DFT results

At the r2SCAN+SOC level, MgCuAl (P-62m) shows an E<sub>form</sub> of -0.13 eV atom⁻¹. At the LDA level, Al<sub>2</sub>Ca<sub>2</sub>Se<sub>5</sub> (P-3m1, trigonal) shows an E<sub>form</sub> of -1.33 eV atom⁻¹. At the r2SCAN+D3(BJ) level, ClINa<sub>2</sub> (I-42d, tetragonal) (remark: doubtful: it includes the strain energy of another functional's geometry) shows an E<sub>form</sub> of -1.79 eV atom⁻¹. According to WC, Cu<sub>4</sub>Ni<sub>2</sub>Sb<sub>3</sub>Sn<sub>3</sub> (R32, rhombohedral) has an E<sub>form</sub> of -0.03 eV atom⁻¹. At the r2SCAN+D3(BJ) level, MgAu5As (P4/mmm) shows an E<sub>form</sub> of -0.13 eV atom⁻¹. According to r2SCAN, AgAu<sub>4</sub>Ba<sub>2</sub>MgZn<sub>4</sub> (C2/m, monoclinic) has an E<sub>form</sub> of -0.49 eV atom⁻¹. According to LDA, CdCuHgMgO<sub>4</sub> (Cm, monoclinic) (remark: doubtful: it includes the strain energy of another functional's geometry) has an E<sub>form</sub> of -1.14 eV atom⁻¹. According to HSE06, Mo<sub>2</sub>W (Cmcm, orthorhombic) (remark: doubtful: it includes the strain energy of another functional's geometry) has an E<sub>form</sub> of 0.00 eV atom⁻¹. According to optB86b-vdW, Hg<sub>6</sub>MgSe<sub>6</sub>Te (R3m, rhombohedral) (remark: doubtful: it includes the strain energy of another functional's geometry) has an E<sub>form</sub> of -0.24 eV atom⁻¹. At the HSE06 level, MgP<sub>2</sub>Rb<sub>4</sub> (R-3m, rhombohedral) shows an E<sub>form</sub> of -0.34 eV atom⁻¹. According to SOGGA11, SrMg2PtGa (I4mm) has an E<sub>form</sub> of -0.60 eV atom⁻¹. At the r2SCAN+D3(BJ) level, AgSn<sub>2</sub>SrZn (I-4m2, tetragonal) shows an E<sub>form</sub> of -0.40 eV atom⁻¹.